crystal; space group; functional; result
orthorhombic K₂CdO₂; Pbcn; DFT (r2SCAN); "elastic constant C44 24.3 GPa; elastic constant C55 11.3 GPa; elastic constant C66 19.9 GPa"
monoclinic Cu₂PdF₆; C2/c; DFT (r2SCAN); elastic constant C46 2.9 GPa
monoclinic Ti₄Nb₂C₃S₃; C2/c; DFT (r2SCAN); elastic constant C46 -0.1 GPa
Ca8NiN2; C2/m; DFT (r2SCAN); "elastic constant C11 66.1 GPa; elastic constant C12 13.3 GPa; elastic constant C13 23.1 GPa; elastic constant C22 70.3 GPa; elastic constant C23 15.0 GPa; elastic constant C33 61.9 GPa"
orthorhombic CoPd₂Se₂; Ibam; DFT (r2SCAN); "elastic constant C11 166 GPa; elastic constant C12 72.5 GPa; elastic constant C13 75.6 GPa; elastic constant C22 160 GPa; elastic constant C23 84.2 GPa; elastic constant C33 196 GPa"
tetragonal Y₃ZrRh₄; P4/mmm; DFT (r2SCAN); "elastic constant C11 181 GPa; elastic constant C12 96.1 GPa; elastic constant C13 109 GPa; elastic constant C33 165 GPa; elastic constant C44 39.4 GPa; elastic constant C66 37.9 GPa"
tetragonal Sr₃Ge₂; P4/mbm; DFT (r2SCAN); "elastic constant C11 61.4 GPa; elastic constant C12 13.4 GPa; elastic constant C13 28.5 GPa; elastic constant C33 34.5 GPa; elastic constant C44 19.6 GPa; elastic constant C66 29.9 GPa"
Sc2S3; Fddd; DFT (r2SCAN); "elastic constant C44 37.1 GPa; elastic constant C55 47.4 GPa; elastic constant C66 39.8 GPa"
orthorhombic Rh₂In₂Ga; Immm; DFT (r2SCAN); "elastic constant C44 42.3 GPa; elastic constant C55 51.8 GPa; elastic constant C66 81.1 GPa"
ErMg2; P63/mmc; DFT (r2SCAN); "elastic constant C11 84.2 GPa; elastic constant C12 32.1 GPa; elastic constant C13 22.8 GPa; elastic constant C33 93.3 GPa; elastic constant C44 23.4 GPa"
tetragonal V₄Rh₅Pt₄; I4/m; DFT (r2SCAN); elastic constant C16 -15.5 GPa
orthorhombic YMg₂Pt; Cmcm; DFT (r2SCAN); "elastic constant C11 103 GPa; elastic constant C12 64.7 GPa; elastic constant C13 57.6 GPa; elastic constant C22 121 GPa; elastic constant C23 44.2 GPa; elastic constant C33 101 GPa"
rhombohedral SrNi₂Zn; R-3m; DFT (r2SCAN); "elastic constant C11 170 GPa; elastic constant C12 64.7 GPa; elastic constant C13 20.7 GPa; elastic constant C33 108 GPa; elastic constant C44 13.2 GPa; elastic constant C14 2.0 GPa"
hexagonal ZrTiSbAs; P-6m2; DFT (r2SCAN); "elastic constant C11 170 GPa; elastic constant C12 73.0 GPa; elastic constant C13 86.7 GPa; elastic constant C33 182 GPa; elastic constant C44 106 GPa"
rhombohedral bismuth scandium oxide (BiScO₃); R-3; DFT (r2SCAN); "elastic constant C11 220 GPa; elastic constant C12 124 GPa; elastic constant C13 75.7 GPa; elastic constant C33 128 GPa; elastic constant C44 51.7 GPa; elastic constant C14 -12.3 GPa"
PdP3O9; P-1; DFT (r2SCAN); "elastic constant C45 0.5 GPa; elastic constant C46 0.4 GPa; elastic constant C56 -5.5 GPa"
monoclinic La₄SiSbTe₂; P2/m; r2SCAN+rVV10; "elastic constant C11 102 GPa; elastic constant C12 31.0 GPa; elastic constant C13 44.3 GPa; elastic constant C22 102 GPa; elastic constant C23 44.3 GPa; elastic constant C33 85.1 GPa"
ScRu3Ga2; Cmmm; DFT (r2SCAN); "elastic constant C44 118 GPa; elastic constant C55 80.8 GPa; elastic constant C66 75.0 GPa"
monoclinic Cu₂GaAlSe₂S₂; C2; DFT (r2SCAN); "elastic constant C11 134 GPa; elastic constant C12 64.9 GPa; elastic constant C13 36.1 GPa; elastic constant C22 109 GPa; elastic constant C23 63.7 GPa; elastic constant C33 133 GPa"
hexagonal Ti₃Ir₂In₃; P-62m; DFT (r2SCAN); "elastic constant C11 253 GPa; elastic constant C12 123 GPa; elastic constant C13 83.3 GPa; elastic constant C33 264 GPa; elastic constant C44 75.7 GPa"
monoclinic FeCrO₄F; C2/c; r2SCAN+U; elastic constant C46 1.2 GPa
monoclinic La₃AgC; C2/m; DFT (r2SCAN); "elastic constant C44 23.4 GPa; elastic constant C55 16.7 GPa; elastic constant C66 11.7 GPa; elastic constant C15 -4.0 GPa; elastic constant C25 -2.7 GPa; elastic constant C35 -6.0 GPa"
monoclinic BaBOF₃; P2₁/c; DFT (r2SCAN); "elastic constant C44 48.7 GPa; elastic constant C55 28.5 GPa; elastic constant C66 38.1 GPa; elastic constant C15 -2.8 GPa; elastic constant C25 -1.3 GPa; elastic constant C35 -9.9 GPa"
cubic perovskite lead metagermanate; -; DFT (r2SCAN); "elastic constant C11 301 GPa; elastic constant C12 139 GPa; elastic constant C44 157 GPa"